First-principles data

HSE06 on r2SCAN geometries predicts that an O atom (bonded to 4 In; 3.11 Å from the defect) at interstitial H (charge +1; as a hydroxyl; nearest metals In at 2.6 Å, In at 2.7 Å, In at 2.7 Å, Ga at 2.8 Å and In at 3.0 Å) in amorphous phase of In-Ga-Zn-O with 3:2:1 cation stoichiometry (remark: such values missed their lab check; a learned potential made the glass) has a C_Q (e²qQ/h) of ¹⁷O of -2.44 MHz.
DFT-r2SCAN gives an O atom (bonded to 3 Ga at 1.85 to 1.93 Å) in In-Ga-O in the amorphous phase (In:Ga at. ratio 1:5) (pristine, quenched model 6) (remark: such values missed their lab check; a learned potential made the glass) a C_Q (e²qQ/h) of ¹⁷O of 5.48 MHz and a ηQ of 0.35.
DFT-r2SCAN gives an O atom (bonded to 1 In and 3 Zn at 1.95 to 2.25 Å) in amorphous phase of In-Ga-Zn-O with 2:1:3 cation stoichiometry (pristine, quenched model 7) (remark: such values missed their lab check; a learned potential made the glass) a C_Q (e²qQ/h) of ¹⁷O of 2.07 MHz and a ηQ of 0.81.
DFT-r2SCAN predicts that an O atom (bonded to 3 In; 3.91 Å from the defect) at an O vacancy holding one H (charge +1; as H on metal; the missing O was bonded to 3 In; nearest metals In at 2.1 Å, In at 2.2 Å, In at 2.3 Å, In at 3.1 Å and In at 3.2 Å) in amorphous In2O3 (remark: such values missed their lab check; a learned potential made the glass) has a C_Q (e²qQ/h) of ¹⁷O of 6.18 MHz and a ηQ of 0.18.
HSE06 on r2SCAN geometries gives an O atom (bonded to 1 In and 2 Zn; 2.08 Å from the defect) at an O vacancy (charge 0; the missing O was bonded to 2 In and 1 Zn; nearest metals In at 1.5 Å, In at 1.9 Å, Zn at 2.1 Å, Zn at 3.6 Å and In at 3.6 Å) in In-Zn-O in the amorphous phase (In:Zn at. ratio 2:1) (remark: such values missed their lab check; a learned potential made the glass; includes a lasting rearrangement of the glass) a C_Q (e²qQ/h) of ¹⁷O of 4.90 MHz.
HSE06 on r2SCAN geometries predicts that an O atom (bonded to 2 In, 1 Ga and 1 Zn; 3.98 Å from the defect) at interstitial H (charge +1; as a hydroxyl; nearest metals Zn at 2.5 Å, In at 2.6 Å, Zn at 2.7 Å, Ga at 2.9 Å and Zn at 2.9 Å) in amorphous In-Ga-Zn oxide (In:Ga:Zn = 2:1:1) (remark: such values missed their lab check; a learned potential made the glass; includes a lasting rearrangement of the glass) has a C_Q (e²qQ/h) of ¹⁷O of 2.83 MHz.
DFT-r2SCAN predicts that an O atom (bonded to 1 In and 3 Ga; to 3 Ga without the defect; 2.79 Å from the defect) at an O vacancy holding one H (charge -1; as H on metal; the missing O was bonded to 2 In and 2 Ga; nearest metals In at 1.9 Å, Ga at 1.9 Å, Ga at 2.1 Å, In at 2.6 Å and Ga at 3.5 Å) in In-Ga-O in the amorphous phase (In:Ga at. ratio 2:1) (remark: such values missed their lab check; a learned potential made the glass; metals trap two of the electrons, and in HSE06 such forms are almost never as stable as charge +1) has a C_Q (e²qQ/h) of ¹⁷O of 2.63 MHz and a ηQ of 0.85.
LAK on r2SCAN geometries gives an O atom (bonded to 2 In and 1 Zn; 3.90 Å from the defect) at interstitial H (charge -1; as a hydroxyl; nearest metals Zn at 2.5 Å, In at 2.5 Å, Zn at 2.6 Å, In at 2.7 Å and Zn at 2.7 Å) in In-Zn-O in the amorphous phase (In:Zn at. ratio 1:3) (remark: such values missed their lab check; a learned potential made the glass; it may ionize in a larger cell; metals trap two of the electrons, and in HSE06 such forms are almost never as stable as charge +1) a C_Q (e²qQ/h) of ¹⁷O of -2.72 MHz.
DFT-r2SCAN gives an O atom (bonded to 1 Ga and 3 Zn at 1.88 to 2.14 Å) in amorphous phase of In-Ga-Zn-O with 1:1:2 cation stoichiometry (pristine, quenched model 7) (remark: such values missed their lab check; a learned potential made the glass) a C_Q (e²qQ/h) of ¹⁷O of -3.16 MHz and a ηQ of 0.66.
DFT-r2SCAN predicts that an O atom (bonded to 4 In; 3.84 Å from the defect) at interstitial H (charge -1; as H on metal; nearest metals In at 1.8 Å, In at 1.9 Å, In at 2.1 Å, Zn at 3.1 Å and In at 3.4 Å) in In-Zn-O in the amorphous phase (In:Zn at. ratio 5:1) (remark: such values missed their lab check; a learned potential made the glass; the structure isn't a minimum in HSE06; usually not the lowest form at this charge) has a C_Q (e²qQ/h) of ¹⁷O of 3.32 MHz and a ηQ of 0.15.
HSE06 on r2SCAN geometries predicts that an O atom (bonded to 1 Ga and 2 Zn; to 1 In, 1 Ga and 2 Zn without the defect; 3.08 Å from the defect) at an O vacancy (charge 0; the missing O was bonded to 1 In, 1 Ga and 1 Zn; nearest metals Ga at 1.7 Å, In at 1.8 Å, Zn at 1.9 Å, Ga at 3.7 Å and In at 4.0 Å) in amorphous phase of In-Ga-Zn-O with 1:2:1 cation stoichiometry (remark: such values missed their lab check; a learned potential made the glass) has a C_Q (e²qQ/h) of ¹⁷O of 5.19 MHz.
DFT-r2SCAN predicts that an O atom (bonded to 1 Ga and 2 Zn; 2.85 Å from the defect) at interstitial H (charge -1; as H on metal; nearest metals Zn at 1.5 Å, Zn at 2.0 Å, Zn at 2.7 Å, Zn at 2.8 Å and Zn at 3.0 Å) in amorphous Ga-Zn oxide (Ga:Zn = 1:5) (remark: such values missed their lab check; a learned potential made the glass; usually not the lowest form at this charge) has a C_Q (e²qQ/h) of ¹⁷O of 5.22 MHz and a ηQ of 0.30.
HSE06 on r2SCAN geometries gives an O atom (bonded to 4 In at 2.12 to 2.38 Å) in amorphous phase of In-Ga-Zn-O with 10:1:1 cation stoichiometry (pristine, quenched model 6) (remark: such values missed their lab check; a learned potential made the glass) a C_Q (e²qQ/h) of ¹⁷O of 1.51 MHz.
DFT-r2SCAN predicts that an O atom (bonded to 2 Ga and 1 Zn; 1.80 Å from the defect) at interstitial H (charge +1; as a hydroxyl; nearest metals Ga at 2.4 Å, Zn at 2.5 Å, Ga at 2.6 Å, Ga at 3.0 Å and Ga at 3.1 Å) in Ga-Zn-O in the amorphous phase (Ga:Zn at. ratio 2:1) (remark: such values missed their lab check; a learned potential made the glass) has a C_Q (e²qQ/h) of ¹⁷O of 4.14 MHz and a ηQ of 0.56.
HSE06 on r2SCAN geometries gives an O atom (bonded to 1 Ga and 2 Zn; to 1 Ga and 3 Zn without the defect; 2.76 Å from the defect) at an O vacancy (charge +2; the missing O was bonded to 4 Zn; nearest metals Zn at 2.4 Å, Zn at 2.5 Å, Zn at 2.7 Å, Zn at 2.8 Å and Zn at 3.2 Å) in Ga-Zn-O in the amorphous phase (Ga:Zn at. ratio 1:2) (remark: such values missed their lab check; a learned potential made the glass) a C_Q (e²qQ/h) of ¹⁷O of 5.33 MHz.
HSE06 on r2SCAN geometries gives an O atom (bonded to 1 In and 2 Ga; 3.81 Å from the defect) at an O vacancy holding one H (charge +1; as H on metal; the missing O was bonded to 1 In and 2 Ga; nearest metals Ga at 1.6 Å, In at 2.5 Å, Ga at 2.8 Å, Ga at 2.8 Å and In at 3.2 Å) in amorphous In-Ga-Zn oxide (In:Ga:Zn = 2:3:1) (remark: such values missed their lab check; a learned potential made the glass; includes a lasting rearrangement of the glass) a C_Q (e²qQ/h) of ¹⁷O of 5.98 MHz.
LAK on r2SCAN geometries predicts that an O atom (bonded to 2 In and 1 Zn; to 2 In and 2 Zn without the defect; 2.74 Å from the defect) at an O vacancy with one H 2.6 Å away (charge -1; as H on metal; the missing O was bonded to 2 In and 1 Zn; the metals nearest to the vacant site are Zn at 1.7 Å, In at 1.7 Å, In at 1.9 Å, In at 3.2 Å and Zn at 3.7 Å) in In-Zn-O in the amorphous phase (In:Zn at. ratio 1:2) (remark: such values missed their lab check; a learned potential made the glass; metals trap two of the electrons, and in HSE06 such forms are almost never as stable as charge +1) has a C_Q (e²qQ/h) of ¹⁷O of 4.47 MHz.
HSE06 on r2SCAN geometries predicts that an O atom (bonded to 2 In and 2 Zn; 2.29 Å from the defect) at an O vacancy with one H 3.6 Å away (charge -1; as H on metal; the missing O was bonded to 2 In and 2 Zn; the metals nearest to the vacant site are In at 1.8 Å, In at 2.1 Å, Zn at 2.3 Å, Zn at 2.4 Å and In at 3.5 Å) in amorphous phase of In-Ga-Zn-O with 1:1:4 cation stoichiometry (remark: such values missed their lab check; a learned potential made the glass; it may ionize in a larger cell; metals trap two of the electrons, and in HSE06 such forms are almost never as stable as charge +1) has a C_Q (e²qQ/h) of ¹⁷O of 1.85 MHz.
LAK on r2SCAN geometries gives an O atom (bonded to 2 In and 2 Zn; 3.81 Å from the defect) at an O vacancy holding one H (charge +1; as H on metal; the missing O was bonded to 3 In; nearest metals In at 1.9 Å, In at 2.3 Å, In at 2.6 Å, Zn at 3.3 Å and Zn at 3.3 Å) in amorphous In-Zn oxide (In:Zn = 1:1) (remark: such values missed their lab check; a learned potential made the glass; includes a lasting rearrangement of the glass) a C_Q (e²qQ/h) of ¹⁷O of -1.14 MHz.
DFT-r2SCAN predicts that an O atom (bonded to 1 In, 1 Ga and 1 Zn; 2.71 Å from the defect) at interstitial H (charge +1; as a hydroxyl; nearest metals Zn at 2.3 Å, Ga at 2.5 Å, Zn at 2.5 Å, In at 2.7 Å and Ga at 2.9 Å) in amorphous phase of In-Ga-Zn-O with 2:1:2 cation stoichiometry (remark: such values missed their lab check; a learned potential made the glass) has a C_Q (e²qQ/h) of ¹⁷O of 4.64 MHz and a ηQ of 0.26.
LAK on r2SCAN geometries predicts that an O atom (bonded to 2 Ga and 2 Zn; 3.75 Å from the defect) at interstitial H (charge -1; as a hydroxyl; nearest metals Zn at 2.2 Å, Zn at 2.4 Å, Ga at 2.5 Å, Ga at 3.0 Å and Ga at 3.0 Å) in Ga-Zn-O in the amorphous phase (Ga:Zn at. ratio 1:1) (remark: such values missed their lab check; a learned potential made the glass; metals trap two of the electrons; includes a lasting rearrangement of the glass; the sign means little, as η is near 1) has a C_Q (e²qQ/h) of ¹⁷O of -1.93 MHz.
HSE06 on r2SCAN geometries predicts that an O atom (bonded to 3 In and 1 Ga; 3.44 Å from the defect) at interstitial H (charge +1; as a hydroxyl; nearest metals Ga at 2.4 Å, Ga at 2.5 Å, In at 2.6 Å, In at 2.6 Å and In at 2.7 Å) in In-Ga-O in the amorphous phase (In:Ga at. ratio 1:1) (remark: such values missed their lab check; a learned potential made the glass) has a C_Q (e²qQ/h) of ¹⁷O of 2.02 MHz.
LAK on r2SCAN geometries predicts that an O atom (bonded to 2 In and 1 Ga; 3.55 Å from the defect) at an O vacancy (charge +2; the missing O was bonded to 2 In and 1 Ga; nearest metals Ga at 2.1 Å, In at 2.2 Å, In at 2.3 Å, In at 3.2 Å and Zn at 3.3 Å) in amorphous phase of In-Ga-Zn-O with 3:1:1 cation stoichiometry (remark: such values missed their lab check; a learned potential made the glass; includes a lasting rearrangement of the glass) has a C_Q (e²qQ/h) of ¹⁷O of 5.85 MHz.
DFT-r2SCAN predicts that an O atom (bonded to 2 In and 1 Ga at 1.84 to 2.30 Å) in In-Ga-O in the amorphous phase (In:Ga at. ratio 1:2) (pristine, quenched model 4) (remark: such values missed their lab check; a learned potential made the glass) has a C_Q (e²qQ/h) of ¹⁷O of -3.95 MHz and a ηQ of 0.84.